## polar orthorhombic (Pca21) HfO2 with Al on 3.12% of the cation sites, Gd on 3.12% of the cation sites and compensating vacancies on 1.56% of the O sites, stress-free, one quasi-random Hf30AlGdO63 cell, uniform polarization reversal with oxygen crossing the cation planes, through Pbcm
r2SCAN+rVV10 results
remark: 4f levels left out
transition-state volume per cation: 32.56 Å3
theoretical band gap (at the transition state): 4.14 eV

## tetragonal (P42/nmc) HfO2 with La on 6.25% of the cation sites and Ta on 6.25% of the cation sites, stress-free, one quasi-random Hf28La2Ta2O64 cell
r2SCAN+rVV10 results
remark: the tetragonal cell is distorted, and is tetragonal only on average
volume per cation site: 33.82 Å3

## wurtzite Al0.75Sc0.25N with In on 2.08% of the cation sites, stress-free, one quasi-random Al35Sc12InN48 cell, uniform polarization reversal through the layered hexagonal structure
r2SCAN+rVV10 results
transition-state volume per cation: 21.55 Å3
c/a ratio at the transition state: 1.289
theoretical band gap (at the transition state): 2.34 eV

## Yb-substituted wurtzite GaN (4.17% cation-site substitution), stress-free, one quasi-random Ga46Yb2N48 cell, uniform polarization reversal through the layered hexagonal structure
r2SCAN+rVV10 results
remark: 4f levels left out
transition-state volume per cation: 22.54 Å3
c/a ratio at the transition state: 1.411
theoretical band gap (at the transition state): 1.84 eV

## polar orthorhombic (Pca21) Hf0.5Zr0.5O2 with Y on 6.25% of the cation sites and compensating vacancies on 1.56% of the O sites, (111) film at -1% biaxial strain, one quasi-random Hf15Zr15Y2O63 cell, uniform polarization reversal with the polar and spacer layers swapping roles
r2SCAN+rVV10 results
transition-state volume per cation: 33.55 Å3
theoretical band gap (at the transition state): 4.09 eV

## antipolar orthorhombic (Pbca) HfO2 doped with 3.12 cat.% Sr, charge-compensated by oxygen vacancies on 1.56% of the O sites, clamped to the polar phase's (111) plane at -2% biaxial strain, in its own lowest orientation, one quasi-random Hf31SrO63 cell
r2SCAN+rVV10 results
volume per cation site: 32.50 Å3
half the trace of the in-plane stress tensor (tensile positive): -7.3 GPa

## wurtzite-phase ZnO with an uncompensated oxygen vacancy concentration of 6.25% of O sites, stress-free, Zn48O45 cell, lowest unconstrained path found for polarization reversal in 48 formula units
r2SCAN+rVV10 results
transition-state volume per cation: 23.13 Å3
c/a ratio at the transition state: 1.600
theoretical band gap (at the transition state): 2.12 eV

## polar orthorhombic (Pca21) ZrO2 with Y on 12.5% of the cation sites and Ta on 12.5% of the cation sites, stress-free, one quasi-random Zr24Y4Ta4O64 cell
r2SCAN+rVV10 results
volume per cation site: 34.14 Å3
mean displacement of the anions along the polar axis from the cubic fluorite positions: 0.284 Å

## La-doped polar orthorhombic Hf0.5Zr0.5O2 (Pca2₁) with La on 6.25% of cation sites and charge-compensating vacancies on 1.56% of O sites, (111) film at +2% biaxial strain, one quasi-random Hf15Zr15La2O63 cell
r2SCAN+rVV10 results
volume per cation site: 34.92 Å3
mean displacement of the anions along the polar axis from the cubic fluorite positions: 0.258 Å
half the trace of the in-plane stress tensor (tensile positive): 6.1 GPa

## wurtzite-structure Zn0.67Mg0.33O with 8.33% cation-site occupancy by lanthanum and 4.17% charge-compensating metal-site vacancies, stress-free, one quasi-random Zn26Mg16La4O48 cell
r2SCAN+rVV10 results
volume per cation site: 24.21 Å3
lattice parameter ratio c/a: 1.593
mean wurtzite internal parameter u: 0.3864

## wurtzite AlN with La on 16.7% of the cation sites, with the dopants filling adjacent basal planes in turn, stress-free, Al40La8N48 cell, uniform polarization reversal through the layered hexagonal structure
r2SCAN+rVV10 results
transition-state volume per cation: 23.58 Å3
c/a ratio at the transition state: 1.314
theoretical band gap (at the transition state): 0.95 eV

## Be-substituted wurtzite ZnO (4.17% cation-site substitution), stress-free, one quasi-random Zn46Be2O48 cell
r2SCAN+rVV10 results
volume per cation site: 22.90 Å3
lattice parameter ratio c/a: 1.613
mean wurtzite internal parameter u: 0.3792

## polar orthorhombic (Pca21) HfO2 with In on 6.25% of the cation sites and Nb on 6.25% of the cation sites, stress-free, one quasi-random Hf28In2Nb2O64 cell
r2SCAN+rVV10 results
volume per cation site: 33.10 Å3
mean displacement of the anions along the polar axis from the cubic fluorite positions: 0.286 Å

## antipolar orthorhombic (Pbca) Hf0.5Zr0.5O2 with Ga on 6.25% of the cation sites and compensating vacancies on 1.56% of the O sites, clamped to the polar phase's (001) plane at 0% biaxial strain, in its own lowest orientation, one quasi-random Hf15Zr15Ga2O63 cell
r2SCAN+rVV10 results
volume per cation site: 32.98 Å3
half the trace of the in-plane stress tensor (tensile positive): -0.6 GPa

## polar o-Hf0.5Zr0.5O2 with 6.25% of the cations replaced by Ti, stress-free, one quasi-random Hf15Zr15Ti2O64 cell, uniform polarization reversal with oxygen crossing the cation planes, through Pbcm
r2SCAN+rVV10 results
transition-state volume per cation: 32.41 Å3
theoretical band gap (at the transition state): 3.54 eV

## polar orthorhombic (Pca21) HfO2 with Ti on 6.25% of the cation sites, (111) film at +3% biaxial strain, one quasi-random Hf30Ti2O64 cell, uniform polarization reversal through the tetragonal structure
r2SCAN+rVV10 results
transition-state volume per cation: 33.75 Å3
theoretical band gap (at the transition state): 3.49 eV

## Ga,Ta-codoped polar orthorhombic ZrO2 (Pca2₁) with 3.12% Ga and 3.12% Ta on the cation sites, stress-free, one quasi-random Zr30GaTaO64 cell, uniform polarization reversal with the polar and spacer layers swapping roles
r2SCAN+rVV10 results
remark: the band's highest image may be no saddle; another path to the same state is lower
transition-state volume per cation: 36.43 Å3
theoretical band gap (at the transition state): 4.69 eV

## wurtzite ZnO with Mg on 16.7% of the cation sites, (0001) film at +3% biaxial strain, one quasi-random Zn40Mg8O48 cell, lowest unconstrained path found for polarization reversal in 48 formula units
r2SCAN+rVV10 results
transition-state volume per cation: 23.89 Å3
c/a ratio at the transition state: 1.496
theoretical band gap (at the transition state): 1.67 eV

## tetragonal P42/nmc Hf0.5Zr0.5O2 with Sc substituting 12.5% of the cation sites and charge-compensating vacancies on 3.12% of the O sites, clamped to the polar phase's (111) plane at -2% biaxial strain, in its own lowest orientation, one quasi-random Hf14Zr14Sc4O62 cell
r2SCAN+rVV10 results
volume per cation site: 32.66 Å3
half the trace of the in-plane stress tensor (tensile positive): -3.3 GPa

## Lu-doped polar orthorhombic ZrO2 (Pca2₁) with Lu on 18.8% of cation sites and charge-compensating vacancies on 4.69% of O sites, stress-free, one quasi-random Zr26Lu6O61 cell
r2SCAN+rVV10 results
remark: the polar phase is strongly distorted
volume per cation site: 34.31 Å3
mean displacement of the anions along the polar axis from the cubic fluorite positions: 0.173 Å

## layered hexagonal (held flat) Al0.83Sc0.17N with compensating vacancies on 4.17% of the cation sites and compensating vacancies on 4.17% of the N sites, stress-free, one quasi-random Al38Sc8N46 cell
r2SCAN+rVV10 results
volume per cation site: 20.69 Å3
lattice parameter ratio c/a: 1.255

## antipolar orthorhombic (Pbca) Hf0.5Zr0.5O2 with Ti on 6.25% of the cation sites, clamped to the polar phase's (111) plane at 0% biaxial strain, in its own lowest orientation, one quasi-random Hf15Zr15Ti2O64 cell
r2SCAN+rVV10 results
volume per cation site: 33.05 Å3
half the trace of the in-plane stress tensor (tensile positive): 1.4 GPa

## tetragonal (P42/nmc) HfO2 co-doped with Gd on 12.5% and Si on 6.25% of the cation sites, with compensating vacancies on 3.12% of the O sites, stress-free, one quasi-random Hf26Gd4Si2O62 cell
r2SCAN+rVV10 results
remark: the tetragonal cell is distorted, and is tetragonal only on average
volume per cation site: 33.57 Å3

## rock salt-type GaN:Ca,Ti (8.33% Ca, 8.33% Ti, relative to all cations), stress-free, one quasi-random Ga40Ca4Ti4N48 cell
r2SCAN+rVV10 results
volume per cation site: 19.57 Å3